Simulation summary

We ran HSE06 on r2SCAN geometries on 3C-SiC:Sb (F-43m, [Sb] = 1.5×10²¹ cm⁻³, 3.12% of C sites) (periodic charge-neutral doping, pristine r2SCAN lattice constants, SOC not included) (remark: not checked against measurements) and found that its energy of the lowest VBM-derived level in the doped crystal relative to the undoped VBM is -0.482 eV, its spectral weight of the lowest sublevel of the split valence band edge is 45 %, its doping-induced shift of the second-lowest sublevel of the split valence band edge is 0.434 eV and its second-lowest-sublevel spectral weight of the split valence band edge Ev is 52 %. We ran r2SCAN meta-GGA on a silver atom occupying a silicon lattice site in β-silicon nitride (remark: the spin is unsure) and found that its unpaired electron count at charge +1 is 2, its unpaired electron count at charge -2 is 1, its unpaired electron count at charge -3 is 0.0, its μ_Ag in the PAW sphere at defect charge state q = +1 is 0.20 μB and its μ_Ag in the PAW sphere at defect charge state q = -2 is 0.36 μB. When the etch step (*Si)(*SiH)2SiH + CF2(g) → (*SiH)2SiH-CF2-*Si (CF2 inserting into the Si-Si back bond) on H-Si(110) surface with each top Si atom singly terminated (1.25 nm² supercell) is calculated with r2SCAN+rVV10 (remark: its k-points omit Γ, so the gap may be too wide), the slab valence band maximum (VBM) including surface states, relative to vacuum, before reaction is -5.31 eV and the E_LUMO (slab, before reaction, vs. vacuum) is -3.23 eV. When single Fe atom on free-standing graphene with a C monovacancy is calculated with rev-vdW-DF2 on r2SCAN+rVV10 geometries (remark: the same calculation in r2SCAN+rVV10 missed its lab check; an electronic state is unsure), the relative energy of the permeation transition state (reference: isolated atom) is -4.52 eV and the transition-state energy for passing through the sheet, relative to an adatom on the pristine sheet is -3.98 eV. We ran PBEsol ΔSCF on r2SCAN+rVV10 geometries on a C atom (bonded to H and 2 N) of intact adsorbed imidazole on amorphous SiO2 with 4.1 F per nm² (coverage 0.69 per nm²) (remark: not checked against measurements; one small patch, and a learned potential made the glass; the surface is metastable, as it has a lower form) and found that its core-level C 1s binding-energy shift (relative to C bonded to H and 2 N in gaseous imidazole) is 1.31 eV. We ran scalar-relativistic LDA on a single gas-phase pair of neutral H and Ar atoms (lowest potential curve found, separated-atom asymptote set to zero) (remark: not checked against measurements) and found that its potential energy of interaction with the atoms 1.2 Å apart is 3.108 eV, its potential energy of interaction with the atoms 1.3 Å apart is 2.257 eV, its potential energy of interaction with the atoms 1.4 Å apart is 1.639 eV, its potential energy of interaction with the atoms 1.5 Å apart is 1.183 eV, its potential energy of interaction with the atoms 1.6 Å apart is 0.844 eV and its potential energy of interaction with the atoms 1.8 Å apart is 0.408 eV. We ran HSE06 hybrid DFT on a platinum interstitial in 4H-silicon carbide (space group P63mc, No. 186) (M_tot = 1 μ_B at q = +1, M_tot = 0 μ_B at q = 0) (remark: such values missed their lab check) and found that its Franck–Condon shift dFC in charge state +1, from the geometry of charge state 0 is 0.43 eV, its electron–phonon coupling strength (Huang–Rhys factor) in charge state +1, from the geometry of charge state 0 is 14, its ħω_eff, charge state q = +1, along the +1/0 configuration coordinate is 26 meV, its Franck–Condon shift dFC in charge state 0, from the geometry of charge state +1 is 0.66 eV, its electron–phonon coupling strength (Huang–Rhys factor) in charge state 0, from the geometry of charge state +1 is 14 and its ħω_eff, charge state q = 0, along the +1/0 configuration coordinate is 42 meV. When the gas-phase reaction [ZrH4]2 → 2 ZrH4 is calculated with a collision-limit estimate on ωB97M(2)//PBE0-D3(BJ) (remark: not checked against measurements), the log10 of an upper bound on the high-pressure rate constant in s⁻¹ at 200 °C is -4.0, the log10 of an upper bound on the high-pressure rate constant in s⁻¹ at 300 °C is -0.4 and the log10 of an upper bound on the high-pressure rate constant in s⁻¹ at 400 °C is 2.0. When gaseous SiHMe(OEt)2⁺ (doublet, cation of: diethoxy(methyl)silane (DEMS)) is calculated with ωB97X-D3(BJ), the Hirshfeld spin population of the monatomic H ligand on the central Si is 0.07, the Hirshfeld spin population on CH₃ is 0.60, the lowest Hirshfeld spin population on one ethoxo ligand is 0.09 and the highest Hirshfeld spin population on one ethoxo ligand is 0.10. When gas-phase ion-pair production with cation rearrangement (e⁻ + C2H5Cl → CH2ClCH2⁺ + H⁻ + e⁻) (parent molecule: chloroethane) is calculated with CCSD(T)//ωB97X-D3(BJ) (remark: not checked against measurements), the minimum energy thermochemically required for the reaction at 0 K is 11.26 eV. When an O atom (in CO; bonded to C) of reacted Co(CO)3(NO) (split into C2CoNO3 (on Al and Ru) and CO (on Ru)) on clean RuAl(110) surface (coverage = 1.00/nm2) is calculated with r2SCAN on r2SCAN+rVV10 geometries (remark: other products may be lower), the Bader effective charge of oxygen in the ground state is -1.15 e, the QTAIM charge of O in the presence of the core hole, including the hole's charge is -0.72 e and the Bader electrons gained by the adsorbate upon core-hole creation (overestimates the charge transfer) is 0.99. We ran HSE06 on r2SCAN geometries on an O atom (bonded to 1 Ga and 2 Zn at 1.84 to 1.90 Å) in underdense amorphous InGaZnO4 of density 5.24 g/cm³ (pristine structure from quench run 5) (remark: such values missed their lab check; a learned potential made the glass) and found that its nuclear quadrupole coupling constant C_Q of ¹⁷O is 4.92 MHz. We ran optB88-vdW//rev-vdW-DF2 on SiH3I adsorbed on Si-terminated ZrSi2(021) (axes c < a < b) (remark: the same calculation in rev-vdW-DF2 missed its lab check) and found that its ΔE_ads (negative for stable adsorption) is -0.59 eV and its E_form (ref. SiH4(g), HI(g), H2(g)) is -1.26 eV. We ran DFT (PBEsol) on perovskite LaScO3 ((111) film at 0% biaxial strain, space group Pnma, pseudocubic axes a ≤ b ≤ c) (remark: the same calculation in PBEsol on the r2SCAN+rVV10 structure missed its lab check; functionals give different space groups) and found that its optical dielectric constant along the a axis is 4.97, its relative permittivity at optical frequencies for E ∥ b is 5.13 and its optical-frequency dielectric constant for E ∥ c is 5.13. We ran r2SCAN+rVV10//rev-vdW-DF2 on the fragmentation of surface-bound Al(CH₃CH(CH₂)CH₃)Cl₂ into AlCl₂ and CH₃CH(CH₂)CH₃ adsorbates on the aluminum-terminated (110) facet of Al₃Ti (remark: this method puts whole depositions too far uphill) and found that its reaction energy with each species adsorbed separately is 0.41 eV. When CH3NH2* → CH2NH2* + H* on Ru/Si-terminated RuSi(110) with the CsCl structure is calculated with harmonic transition-state theory on r2SCAN+rVV10//rev-vdW-DF2 (remark: the same calculation in rev-vdW-DF2 missed its lab check on barriers), the log10 of the rate constant of the forward reaction in s⁻¹ at 200 °C is 0.2, the log10 of the rate constant of the forward reaction in s⁻¹ at 300 °C is 2.3, the log10 of the rate constant of the forward reaction in s⁻¹ at 400 °C is 3.8, the base-10 logarithm of the per-site reverse rate constant in s⁻¹ at 300 °C and unit coverages is 6.8 and the log10 of the reactive sticking coefficient at 300 °C is -3.9. When tetragonal ZrO2:Ti (P42/nmc, Ti at 6.25% of cations) (film constrained in plane to the (111) net of the polar phase, biaxially strained by 0%, own lowest-energy orientation, alloy modeled by one Zr30Ti2O64 SQS) is calculated with HSE06 on r2SCAN+rVV10 geometries (remark: the same calculation in r2SCAN+rVV10 missed its lab check), the relative energy with respect to the ferroelectric Pca2_1 film is 17.3 meV per formula unit. When a zirconium atom occupying an aluminum lattice site in α-aluminum fluoride is calculated with HSE06 hybrid DFT, the Zr–F nearest-neighbour bond length for charge -2 is 1.98 Å and the Zr off-site displacement, q = -2 is 0.61 Å. When Si–Si bond cleavage by water in the Si cluster model Si(SiH3)2(OH)-SiH3 in the aqueous phase (no further explicit waters, etchant at 1 mol/L, direct path with no adduct) is calculated with ωB97M-V/SMD//B3LYP-D4 (remark: this method missed its lab check; the change with temperature is unreliable), the free energy of activation ΔG_act (80 °C, max. rise from reactants or any prior minimum) is 151.6 kJ mol⁻¹, the common logarithm of the transition-state theory (TST) rate per bond per second in pure water at 80 °C is -9.6, the free energy of activation ΔG_act (160 °C, max. rise from reactants or any prior minimum) is 159.2 kJ mol⁻¹ and the common logarithm of the transition-state theory (TST) rate per bond per second in pure water at 160 °C is -6.2. When interstitial H in monoclinic ZrO2 (space group P21/c) (charge +1, no free-carrier scattering, 1e20 defects/cm³) is calculated with HSE06 (partly with r2SCAN force constants) + T-matrix and Boltzmann transport (remark: the same calculation in r2SCAN missed its lab check on dopants that give free carriers; the defect's scattering is probably a little low; the host's anharmonic force constants fit less well than usual), the average inverse relaxation time for phonon-defect scattering at 1.5 THz is 0.24 ns⁻¹, the average inverse relaxation time for phonon-defect scattering at 2 THz is 0.79 ns⁻¹, the average inverse relaxation time for phonon-defect scattering at 3 THz is 5.8 ns⁻¹, the average inverse relaxation time for phonon-defect scattering at 4 THz is 18 ns⁻¹, the average inverse relaxation time for phonon-defect scattering at 6 THz is 37 ns⁻¹ and the average inverse relaxation time for phonon-defect scattering at 8 THz is 45 ns⁻¹. We ran rev-vdW-DF2 on SiH2F2 adsorbed on Si-terminated PtSi(011) (axes b < a < c) and found that its ΔE_ZPE upon adsorption is 0.02 eV, its net Bader charge of the adsorbate is -0.05 e, its ΔWF on adsorption, 1.58 nm² per adsorbate is 0.19 eV and its maximum harmonic vibrational wavenumber of the adsorbate is 2216 cm-1. When adsorbed cyclo-CH2CH2CH2CHCHCH on the (0001) surface of cobalt is calculated with rev-vdW-DF2, the closest C(ads)–Co(surf) contact is 2.02 Å and the length of the longest C-C bond within the adsorbed species is 1.52 Å. We ran DD-r2SCAN + one-dimensional multiphonon theory with HSE06 coupling on an arsenic atom occupying a nitrogen lattice site in α-gallium nitride (M_tot = 1 μ_B at q = +1, M_tot = 0 μ_B at q = 0) (remark: from an extrapolated curve; near or past the s-wave limit, so it only shows fast capture; such values missed their lab check badly, and real capture can be far faster) and found that its direct nonradiative multiphonon hole capture cross section at room temperature, initial charge state 0 is 3.4e-14 cm². When a surface Hf atom (bonded to 6 O, and to Cl of the adsorbate; 1.0 Å below the adsorbate-free surface's top heavy atom; one of 2 alike) beside intact adsorbed MoO2Cl2 on pristine monoclinic HfO2(-111) (coverage = 0.76/nm2) is calculated with PBEsol ΔSCF on r2SCAN+rVV10 geometries (remark: its lab check passed, but had no case like this; less sure for a transition metal in a compound), the Hf 4f7/2 BE shift from the substrate signal is 0.10 eV. We ran transition-state theory on r2SCAN on r2SCAN+rVV10 geometries on one NH3 molecule in hydrogenated amorphous silicon, with 10% H (modelled as H12Si108) (remark: not checked against measurements; a learned potential made the glass; for the intact gas, which may also react with the glass; uncertain by an order of magnitude or more; a real film may be far more permeable; in some cells the gas only turns or shifts at the saddle, or the barrier is only a lower bound for its path, or a lower path may be missing, or the top is approximate, as no saddle converged, or what the saddle joins is unconfirmed, or another electronic state may be lower) and found that its log10 of the permeation coefficient in mol/(m·s·Pa) (low-pressure limit, 200 °C, median of 5 cells) is -47.1 and its log10 of the permeation coefficient in mol/(m·s·Pa) (low-pressure limit, 400 °C, median of 5 cells) is -37.8. When an arsenic atom occupying a boron lattice site in zincblende boron phosphide (space group F-43m, No. 216) (zero net charge) is calculated with r2SCAN meta-GGA (remark: rough, as its electronic state depends on the k-points), the distance of the arsenic atom from its nominal lattice position is 0.05 Å. We ran r2SCAN+rVV10 + transition-state theory with a kT/h prefactor on the •SiO_3 dangling-bond defect in the near-interface region of a nitrided SiO2/Si(110) stack (6.1 Å into the amorphous SiO2 from interface 1, total charge 0, reaction: Si• + H2 → Si-H + H) (remark: one path at one site in one model; the same calculation in HSE06 missed its lab check) and found that its log10 of the ZPE-corrected forward rate constant in s⁻¹ at 125 °C is 8.6 and its log10 of the ZPE-corrected forward rate constant in s⁻¹ at 400 °C is 10.6. When the gas-phase reaction CH3NCNCH3 → CH3NCN + CH3 is calculated with ωB97M(2)//PBE0-D3(BJ), the ΔrH(298 K) is 295.1 kJ mol⁻¹. We ran ωB97M-V//ωB97X-D3(BJ) on gaseous MoO(acac)2 (name: bis(acetylacetonato)oxomolybdenum) (remark: not checked against measurements; far from the other functionals) and found that its vertical ionization potential is 6.12 eV and its adiabatic ionization energy is 5.71 eV. When the reaction [C5H4N]* + Hf(NMe2)4 → NMe2* + [C5H4N]Hf(NMe2)3* (Hf(NMe2)4 = tetrakis(dimethylamido)hafnium) at a full inhibitor layer of pyridine (bound by pyridine → C5H4N* + ½ H2; 4.6 per nm²), less one molecule per cell, on bare (110) face of molybdenum (1.54 nm² surface unit cell, gas-phase pressure of 10 Pa) is calculated with transition-state theory on rev-vdW-DF2//r2SCAN+rVV10 (remark: not checked against measurements; from a constrained structure, not a true saddle; the product can fall back, so it assumes a further step that takes 1 s; with estimated vibrations), the log10 of the net turnover frequency in s⁻¹ at 150 °C, neglecting competing reactions is -17.1, the log10 of the net turnover frequency in s⁻¹ at 250 °C, neglecting competing reactions is -17.2 and the log10 of the net turnover frequency in s⁻¹ at 350 °C, neglecting competing reactions is -17.5. We ran harmonic transition-state theory on rev-vdW-DF2 on the reaction of Al(CH3CH(CH2)CH3)3F* with IrF5* to give Al(CH3CH(CH2)CH3)2F* and Ir(CH3CH(CH2)CH3)F5* on the Al/Ir-terminated (110) surface of IrAl (remark: this method missed its lab check on barriers; a bond is so stretched that an adsorbate may be little more than its pieces; the path may rise further; the barrier may be far too high, as the path may not begin at the reactant's lowest pose; the path may not begin at the reactant's pose; only an estimate, as no saddle converged) and found that its log10 of the forward rate constant in s⁻¹ at 200 °C, per site at unit coverages is -20.1, its log10 of the forward rate constant in s⁻¹ at 300 °C, per site at unit coverages is -14.3, its log10 of the forward rate constant in s⁻¹ at 400 °C, per site at unit coverages is -10.1 and its base-10 logarithm of the per-site reverse rate constant in s⁻¹ at 300 °C and unit coverages is -21.2. When As on O's site in wurtzite ZnO (space group P63mc) (charge +1, spin 1, about C1 symmetry, nucleus: Zn with 3 O at 1.93 to 1.94 Å and 1 As at 2.47 Å, 2.47 Å from the atom with the most spin) is calculated with HSE06 hybrid DFT (remark: the isotropic part lacks core polarization), the isotropic hyperfine coupling constant of ⁶⁷Zn is -10.3 MHz and the axial component (A∥ − A_iso)/2 of the ⁶⁷Zn hyperfine tensor is 4.22 MHz.